First-principles data

DFT-r2SCAN gives interstitial Mg in Co4Ni15Ge (space group P4/mmm) (remark: with one Co atom pushed out of its site) a single-Mg insertion potential of -1.69 V and a relaxation volume Ω$_{rel}$ of an interstitial magnesium atom of 22.4 Å³.

DFT-r2SCAN gives a Mg interstitial defect ($\mathrm{Mg_{i}}$) in Fe$_{3}$Al$_{2}$Si$_{3}$ (space group P$\bar{1}$) (remark: with one Al atom pushed out of its site) a single-Mg insertion potential of -1.67 V and a relaxation volume Ω$_{rel}$ of an interstitial magnesium atom of 21.2 Å³.

DFT-r2SCAN predicts that a Mg interstitial defect ($\mathrm{Mg_{i}}$) in Sr$_{6}$Cu$_{3}$N$_{5}$ (space group P4$_{2}$mc) (remark: with one Cu atom pushed out of its site) has a single-Mg insertion potential of -0.98 V and a relaxation volume Ω$_{rel}$ of an interstitial magnesium atom of 45.5 Å³.